With r²SCAN, we obtain for an In atom (bonded to 6 O; 3.15 Å from the defect) at an O vacancy (charge +2; the missing O was bonded to 2 In and 2 Zn; nearest metals Zn at 2.1 Å, In at 2.4 Å, Zn at 2.5 Å, In at 2.7 Å and In at 3.2 Å) in amorphous InZnO_x (In/Zn = 2/1) (remark: not checked against measurements; a learned potential made the glass; without the cell's charged background, about 0.2 eV higher per unit of positive charge; with the core hole its sign may differ) an initial-state In 1s binding-energy shift (relative to its element's mean in the defect-free film) of 0.55 eV and an initial-state In 1s binding-energy shift (relative to the same atom without the defect) of 0.08 eV.